Task: estimate the WC result for Li2NbVS4 (#187) (remark: doubtful: the result may have an error that comes from the set-up or the analysis).
Answer: mean electron mass 0.84 electron masses